Simulation summary

r²SCAN+rVV10 predicts that a short-circuited metal-insulator-metal stack (metal: W(110), insulator: wurtzite AlN(0001)) (8 cation planes thick, bcc W strained to fit the film, abrupt single-domain model, at the interface that the polarization points away from) (remark: not checked against measurements) has a N(film)–W(electrode) contacts per unit interface area of 21.6 per nm², a min. contact length (film N to electrode W) of 2.15 angstrom, a mean contact distance d(N_film–W_electrode) of 2.39 angstrom, an Al(film)–W(electrode) contacts per unit interface area of 24.0 per nm², a min. contact length (film Al to electrode W) of 2.73 angstrom and a mean contact distance d(Al_film–W_electrode) of 3.00 angstrom.

r²SCAN+rVV10 predicts that a short-circuited metal-insulator-metal stack (metal: W(110), insulator: wurtzite Al0.67Sc0.33N(0001)) (6 cation planes thick, ordered alloy with zigzag chains of the rarer cation, bcc W strained to fit the film, abrupt single-domain model, at the interface that the polarization points toward) (remark: not checked against measurements) has a N(film)–W(electrode) contacts per unit interface area of 1.2 per nm², a min. contact length (film N to electrode W) of 2.70 angstrom, a mean contact distance d(N_film–W_electrode) of 2.70 angstrom, an Al(film)–W(electrode) contacts per unit interface area of 19.3 per nm², a min. contact length (film Al to electrode W) of 2.75 angstrom and a mean contact distance d(Al_film–W_electrode) of 3.03 angstrom.

r²SCAN+rVV10 gives a short-circuited metal-insulator-metal stack (metal: W(110), insulator: wurtzite Al0.75Sc0.25N(0001)) (8 cation planes thick, ordered alloy with zigzag chains of the rarer cation, bcc W strained to fit the film, abrupt single-domain model, at the interface that the polarization points away from) (remark: not checked against measurements; the electrode is strained by up to 6.7%) a N(film)–W(electrode) contacts per unit interface area of 20.9 per nm², a min. contact length (film N to electrode W) of 2.09 angstrom, a mean contact distance d(N_film–W_electrode) of 2.35 angstrom, an Al(film)–W(electrode) contacts per unit interface area of 20.9 per nm², a min. contact length (film Al to electrode W) of 2.76 angstrom and a mean contact distance d(Al_film–W_electrode) of 3.03 angstrom.